Formula; Space group; Case; Method; Remark; Result
MgPd2Al2; P-1; -; SOGGA; -; density of electronic states g(E) within roughly 0.4 eV on either side of the Fermi level 0.369 states/eV per atom
Au3Pd4; No. 71; (010) face, 9.9 Å thick layer; r²SCAN; -; specific surface energy 1.54 J/m^2
MoRh2; P21/m; -; HSE; -; density of electronic states g(E) within roughly 0.4 eV on either side of the Fermi level 0.566 states/eV per atom
Mg2Y3In; P-3m1; Cd substituting for In, 16.7% Cd; r²SCAN; -; density of electronic states g(E) within roughly 0.4 eV on either side of the Fermi level 0.794 states/eV per atom
Ga6V10C; No. 162; -; r2SCAN+SOC; -; density of electronic states g(E) within roughly 0.4 eV on either side of the Fermi level 0.676 states/eV per atom
NbNi2Zn3; P4/mmm; (101) surface, 10.9 Å film; GGA-PBEsol; -; WF 4.57 eV
InPtMg2Sr; No. 107; (100) face, 13.1 Å thick layer; LDA; -; density of electronic states g(E) within roughly 0.2 eV on either side of the Fermi level 0.548 states/eV per atom
cubic diamond (C); -; substitutional antimony impurity (Sb_C), 1 in every 32 substituted; GGA-PBEsol; -; ΔE_sub 14.04 eV
Sc2Ti2Ir3; C2/m; -; r²SCAN; -; average volume per atom 17.5 Å^3/atom
Mg2SiO4; No. 164; tantalum-on-magnesium substitution (Ta_Mg) (site 1 of 2), 1 in every 8 substituted; LDA; doubtful: the moment doesn't fit the electron count, so bands are partly filled on this k-mesh; "net spin magnetisation per cell 2.779 Bohr magnetons; largest single-site spin moment (m_max) 1.828 Bohr magnetons"
NiAl2O4; Fd-3m; Zn substituting for Al, 1 in 16; optB88-vdW; -; "density of electronic states g(E) within roughly 0.4 eV on either side of the Fermi level 0.308 states/eV per atom; near-E_F spin polarization -98.94 %; net spin magnetisation per cell 17 Bohr magnetons; largest single-site spin moment (m_max) 1.658 Bohr magnetons"
Ni3CoGe4; No. 6; neutral germanium monovacancy (V_Ge) (site 3 of 4), 32-atom supercell, elemental reference states; PET-OMat-S (machine-learned potential); -; formation enthalpy 2.31 eV